When the (001) surface of CaLaBi6 (P4/mmm) (ending in half a plane of Bi over LaBi) is calculated with r2SCAN+rVV10, the work function is 4.2 eV.
We ran r2SCAN meta-GGA on a (100)-oriented surface of La4MgIr intermetallic (F-43m) (terminated by half a layer of Mg, with 2 Ir beneath) and found that its work function is 3.2 eV.